First-principles data

compound, symmetry, functional, unscreened Drude plasma energy [eV], lowest bare plasma energy over all polarisations [eV], plasmonic FOM (−Re ε/Im ε) at 633 nm, absorptance averaged over the solar spectrum in the opaque limit [%], VLT (10 nm film) [%], width of the hyperbolic region [eV]
FeNi₆Pd, P4/mmm, r²SCAN, 6.07, 5.80, 0.50, 28, 17, 0.00